tetragonal VFe4S4 (space group I4/m) by MACE-MPA-0 (machine-learned potential) => polycrystalline shear modulus in the Voigt-Reuss-Hill approximation 27.52 GPa, aggregate Young's modulus Y (VRH) 69.45 GPa, elastic constant C11 73.40 GPa, elastic constant C12 51.24 GPa, elastic constant C13 18.47 GPa, elastic constant C33 114.8 GPa
tetragonal Fe2CoAl4 (space group I4/mmm), Sn_Al, 1 in 16 by GGA-PBEsol (remark: doubtful: the average over energy may be far from the value at the Fermi level itself, and can even change the other way) => density of states within about 0.4 eV of the Fermi energy 0.672 states/eV per atom
AgCu7 (space group P2/m), neutral Cu vacancy (site 1 of 5), 32-atom cell by r²SCAN => density of states within about 0.4 eV of the Fermi energy 0.281 states/eV per atom
UAs (space group Fm-3m) by rVV10 => density of states within about 0.4 eV of the Fermi energy 2.717 states/eV per atom, spin polarization around the Fermi energy 76.96 %, maximum atom-resolved spin moment 2.171 μB [measured: ordered moment 1.9 μB (NaCl type, for U, type f1 magnetic phase, neutron diffraction)]
tetragonal PbClI(100) (space group P4/nmm), 11.8 Å film by HISS+SOC => IP 7.19 eV
trigonal Ti3IrCo2(10-10) (space group P-3m1), 11.0 Å film by GGA-PBEsol => theoretical E_gap 0.00 eV
Fe3Ge (space group Fm-3m), Co substituting for Ge, 1 in 8 by GGA-PBEsol => substitutional energy 0.82 eV
orthorhombic NiTi (space group Pnma), Mo_Ti, 1 in 16 by HSE (remark: doubtful: it includes the strain energy of another functional's geometry) => substitutional energy 1.54 eV
BaPdGe (space group P213), (001) surface, 13.5 Å film by GGA-PBEsol => density of states within about 0.2 eV of the Fermi energy 0.506 states/eV per atom
tetragonal Ag8As (space group I4/mmm), Pt_Ag (next to 11 Ag and 1 As), 1 in 24 by r²SCAN => density of states within about 0.4 eV of the Fermi energy 0.285 states/eV per atom
PbSi5Ge6 (space group P3m1), P substituting for Ge (site 2 of 6), 1 in 18 by LDA => density of states within about 0.4 eV of the Fermi energy 0.197 states/eV per atom
Fe5B2Si (space group I4/mcm), Ni substituting for Fe (3-fold site), 1 in 20 by LDA (remark: doubtful: it includes the strain energy of another functional's geometry) => substitutional energy 0.07 eV
orthorhombic MgZn6Ga2(010) (space group Immm), 14.9 Å film by HSE => E_vac − EF 4.23 eV
cubic LaScZn4 (space group F-43m), Zn_Sc⁰, 24-atom cell by r²SCAN => mean outward relaxation of the nearest neighbours around the defect 0.027 Å, maximum host-atom displacement 0.128 Å
orthorhombic RbNbS3(010) (space group Cmc21), 12.1 Å film by AM05 (remark: doubtful) => E_vac − EF 4.38 eV
tetragonal Y2CoZn (space group P4/mmm), Vac_Zn⁰, 32-atom cell, from the pure elements by MACE-MPA-0 (machine-learned potential) => defect formation enthalpy ΔHf 1.16 eV
VSn2S4Se2 (space group C2/m), sheet, 2 layers by r²SCAN+D3(BJ) => maximum atom-resolved spin moment 1.208 μB
AgBC4N4 (space group P-43m), Ca substituting for Ag, 1 in 4 by HSE => theoretical largest spacing between adjacent energy levels near the Fermi level 5.149 eV, theoretical HOMO-LUMO energy gap ΔEHL 0.148 eV, cell spin magnetic moment 1 μB, maximum atom-resolved spin moment 0.090 μB
Ti2VMo5 (space group I4/mmm), Ta substituting for V, 1 in 4 by vdW-DF3-opt2 => density of states within about 0.4 eV of the Fermi energy 1.026 states/eV per atom
tetragonal V3S2 (space group I4/mmm), nanosheet, 1 layer by r²SCAN+rVV10 (remark: doubtful) => density of states within about 0.2 eV of the Fermi energy 0.556 states/eV per atom
tetragonal CaHfIr(100) (space group P4/nmm), 9.0 Å film by r²SCAN => E_vac − EF 3.28 eV
BaCu2Al, (10-10)-oriented slab, about 7 Å thick (on the ordered crystal's own axes) by LDA => E_vac − EF 3.45 eV
rhombohedral BaCu2Si (space group R-3m), Li_Cu, 1 in 16 by r²SCAN+rVV10 => density of states within about 0.4 eV of the Fermi energy 0.400 states/eV per atom
tetragonal ZrNiGe (space group P4/nmm), Bi_Ge, 1 in 8 by LDA => density of states within about 0.4 eV of the Fermi energy 0.586 states/eV per atom
rhombohedral Lu3Pd4 (space group R-3), Au_Pd (site 2 of 3), 1 in 16 by GGA-PBEsol => substitutional energy 0.25 eV
orthorhombic Sr2LaNbN4 (space group Pmn21), Vac_N⁰ (site 1 of 3), 32-atom cell by GGA-PBEsol (remark: doubtful: differences from other cells or methods may come from unequal k-meshes, smearings or other settings) => maximum atom-resolved spin moment 0.033 μB
cubic VPt3 (space group Pm-3m), Mg_Pt, 8.33% Mg by AM05 => density of states within about 0.4 eV of the Fermi energy 0.934 states/eV per atom, spin polarization around the Fermi energy 74.32 %, cell spin magnetic moment 6.395 μB, maximum atom-resolved spin moment 1.532 μB
monoclinic ZrTiSb2(001) (space group P21), 11.0 Å film by r²SCAN => E_vac − EF 3.94 eV
rhombohedral CaAu2Al (space group R-3m) by GGA-PBEsol (remark: without LO-TO splitting) => highest-frequency Γ mode without LO–TO splitting 278 cm-1
orthorhombic K2VCl3F (space group Immm) by r²SCAN+rVV10 (remark: not the ground state; doubtful) => electron effective mass 0.99 mₑ
TaIrGe (space group F-43m), (110) surface, 12.6 Å film by r²SCAN => average distance from each atom to its closest neighbor 2.541 Å, film thickness t from the outermost nuclear positions 10.73 Å, closest atom–atom distance 2.481 Å
orthorhombic Ni10As2TeSe3 (space group Amm2) by r²SCAN+D3(BJ) => density of states within about 0.4 eV of the Fermi energy 0.700 states/eV per atom, ΔE_mix vs. I4/mmm Ni5AsTe2 and I4/mmm Ni5AsSe2 0.187 meV/atom